Computed values

We ran transition-state theory on rev-vdW-DF2//r2SCAN+rVV10 (no better than guessing on published processes) on the initial uptake of trichloro(cyclopentadienyl)hafnium after the inhibitor bis(dimethylamino)dimethylsilane (100 Pa; a full layer wherever it stays) on W(110) (bare) against a-Si3N4 terminated by NH2 at 4.3 per nm² and NH at 4.3 per nm² (gas-phase precursor at a pressure of 10 Pa) (remark: this method missed its lab check on sticking probabilities; first steps on ideal surfaces, not a film's selectivity; one patch of a glass that a learned potential made; the slab has a lower form; this approach missed its lab check on selectivity; uptake on W(110) may be too high) and found that its lg of the substrate-to-substrate uptake rate ratio, W(110) divided by Si3N4, T = 350 °C is -10.6.